DFT results

| crystal | symmetry | system | functional | remark | result |
|---|---|---|---|---|---|
| MoW₂Nb | P2/m | - | AM05 | - | electronic density of states near the Fermi level (within about 0.2 eV) 0.414 states/eV per atom; mean carrier speed at the Fermi energy 7.811 10⁵ m/s |
| CoPt3Si4 | Pm | +3% shear strain between [010] and [001] | PBE | - | electronic density of states near the Fermi level (within about 0.2 eV) 0.290 states/eV per atom; energy relative to the unstrained structure 4.253 meV per atom; shear stress τ 3.095 GPa |
| Pt₃Se₄Te₂ | P-3m1 | P-3m1-type order, 33% pairs of dissimilar atoms | PBE | doubtful | electronic density of states near the Fermi level (within about 0.2 eV) 0.337 states/eV per atom |
| ordered Ta₀.₅Nb₀.₅Te₂ | P-6m2 | -2% equibiaxial strain in (0001) | optB88-vdW | - | electronic density of states near the Fermi level (within about 0.2 eV) 0.997 states/eV per atom |
| Hg5STe4 | R3m | - | WC | doubtful | electronic density of states near the Fermi level (within about 0.2 eV) 0.060 states/eV per atom |
| Zr₄CN₃ | R-3m | - | PBE | - | electronic density of states near the Fermi level (within about 0.2 eV) 0.296 states/eV per atom |
| CuPt-ordered GaSb₀.₅As₀.₅ | R3m | - | SCAN | doubtful | electronic density of states near the Fermi level (within about 0.2 eV) 0.017 states/eV per atom |
| ScAs | Fm-3m | keeping the HoAs lattice | MS2 | - | electronic density of states near the Fermi level (within about 0.2 eV) 0.105 states/eV per atom |
| NiCoV₆ | Pm-3 | - | PBEsol | - | electronic density of states near the Fermi level (within about 0.2 eV) 1.056 states/eV per atom |
| white tin (Sn) | - | - | r2SCAN | - | electronic density of states near the Fermi level (within about 0.2 eV) 0.443 states/eV per atom; mean carrier speed at the Fermi energy 13.37 10⁵ m/s |
| BiInCa₃Ba₃O₂ | P-4m2 | - | LDA | doubtful | electronic density of states near the Fermi level (within about 0.2 eV) 0.247 states/eV per atom |
| Nb3WC2 | Cm | +1% uniaxial strain along [001] | PBE | - | electronic density of states near the Fermi level (within about 0.2 eV) 0.398 states/eV per atom |